- CoPdNi5 (11-20) surface (R3m, No. 160), thickness t = 3.8 Å: DFT (PBEsol) net moment 0.9 μB per atom
- beta-Nb2C (P-31m, No. 162), point defect La_Nb, doped with 5.56% lanthanum: MS0 density of states within about 0.4 eV of the Fermi level 0.542 states/eV per atom
- Ti2Pt3Zn2 (0001) surface (R-3m, No. 166), thickness t = 13.2 Å: r2SCAN meta-GGA surface energy 1.0 J/m²
- Ag6SiSO8 (I41/amd): N12 (remark: doubtful: it includes the strain energy of another functional's geometry) energy of formation -1.0 eV per atom
- Ni3Cu (110) surface (P4/mmm, No. 123), thickness t = 3.5 Å: MEAM (force field) surface energy 1.7 J/m²
- Zr2AuZn (110) surface (P4/mmm, No. 123), thickness t = 4.4 Å: DFT (PBEsol) work function 3.9 eV
- AgF (P6_3/mmc, No. 194), point defect V_Ag[0], supercell of 36 atoms: DFT (PBEsol) density of states within about 0.4 eV of the Fermi level 0.640 states/eV per atom
- VSe2 (Cmce, No. 64), 2D sheet, number of layers: 2: HSE06+D3(BJ) largest spin moment on one atom 1.353 μB
- β-Hg, point defect He_i[0], supercell of 32 atoms: DFT (PBEsol) density of states within about 0.4 eV of the Fermi level 0.242 states/eV per atom
- Y6GaSn2 (10-10) surface (P-62m, No. 189), thickness t = 7.1 Å: BEEF-vdW theoretical band gap 0.0 eV
- CaAg6Al6 (C2/m, No. 12), point defect V_Al[0] (site 2 of 2), supercell of 26 atoms: optPBE-vdW density of states within about 0.4 eV of the Fermi level 0.315 states/eV per atom
- ScInZnSe3 (Cmcm, No. 63), point defect V_In[0], relative to the pure elements, supercell of 36 atoms: WC (remark: doubtful: it includes the strain energy of another functional's geometry) defect formation energy 0.8 eV
- Mg3AlB8 (P6/mmm, No. 191), point defect H_i[0], relative to the pure elements, supercell of 48 atoms: DFT (PBEsol) defect formation energy 0.7 eV
- Rb2NaHgF6 (Fm-3m, No. 225): TASK (remark: doubtful: the average over energy may be far from the value at the Fermi level itself, and can even change the other way) density of states within about 0.4 eV of the Fermi level 0.525 states/eV per atom
- Cs2US4 (I4/mmm, No. 139), vanadium-on-U substitution, substituted fraction x = 1/5: HSE06 hybrid DFT net spin moment of the cell 1 μB, largest spin moment on one atom 0.312 μB
- MnFeGe (P-62m, No. 189), point defect V_Ge[0] (next to 6 Fe and 3 Mn), relative to the pure elements, supercell of 27 atoms: DFT (PBEsol) defect formation energy 2.3 eV